- InCuO (space group P4̄2m, no. 111): AM05 average DOS within approximately ±0.4 eV of the Fermi level 0.416 states/eV per atom
- Al₄HfZrC₅ (space group R3m, no. 160), biaxially strained by -1% in the (0001) plane: PBEsol average DOS within approximately ±0.4 eV of the Fermi level 0.156 states/eV per atom, E(ε) − E(0) 3.595 meV atom⁻¹, mean in-plane stress σ∥ (positive = tensile) -4.950 GPa
- VNbN₂ (space group P3m1, no. 156), external pressure of 10 GPa: PBEsol average DOS within approximately ±0.4 eV of the Fermi level 0.542 states/eV per atom
- δ3-MoN, ε_[0001] = +3.6%, uniaxial: PBE+D2 average DOS within approximately ±0.4 eV of the Fermi level 0.451 states/eV per atom
- WSe₃ (space group P6/mmm, no. 191): PBEsol average DOS within approximately ±0.4 eV of the Fermi level 0.723 states/eV per atom
- Ru₅Ni₃Ge₄ (space group Pmm2, no. 25), at the lattice parameters of Co₅Ni₃Ge₄: vdW-DF average DOS within approximately ±0.4 eV of the Fermi level 0.782 states/eV per atom
- HfSeTe (space group C2/m, no. 12), Cm site ordering, fraction of unlike pairs = 58%: r2SCAN average DOS within approximately ±0.4 eV of the Fermi level 0.121 states/eV per atom
- TiPtPd2Ge2 (space group P2/m): PBEsol average DOS within approximately ±0.4 eV of the Fermi level 0.670 states/eV per atom
- FeGeSi (space group Cmmm, no. 65), biaxially strained by -3% in the (001) plane: r2SCAN average DOS within approximately ±0.4 eV of the Fermi level 0.316 states/eV per atom, spin polarization near EF -16.60 %, maximum local spin moment 1.405 Bohr magnetons
- TiPO₄ (space group Cmcm, no. 63): PBEsol (remark: doubtful) average DOS within approximately ±0.4 eV of the Fermi level 0.267 states/eV per atom
- Ti₅TaAl₂C₄ (space group P3m1, no. 156), (0001)-plane biaxial strain: +2.4%, cell clamped out of plane: revTPSS average DOS within approximately ±0.4 eV of the Fermi level 0.324 states/eV per atom
- Ba₄FeNiO₈ (space group Pc, no. 7), biaxially strained by +0.75% in the (001) plane: PBE average DOS within approximately ±0.4 eV of the Fermi level 0.348 states/eV per atom, spin polarization near EF 39.63 %, maximum local spin moment 2.530 Bohr magnetons, E(ε) − E(0) 0.104 meV atom⁻¹, mean in-plane stress σ∥ (positive = tensile) 0.473 GPa